DFT results

GGA-PBE gives the magnesium zinc sulfide MgZn7S8 (P3m1, no. 156) ((0001) biaxial strain, ε = +1%) a hole effective mass (harmonic mean over directions) of 0.436 m_e, an E_strained − E_unstrained of 1.544 meV per atom and a mean in-plane stress (negative in compression) of 1.322 GPa.

revPBE gives Ba4ZrTiSn2O12 (I4/mmm) (+2% biaxial strain in the (100) plane) (remark: doubtful) a hole effective mass (harmonic mean over directions) of 1.372 m_e.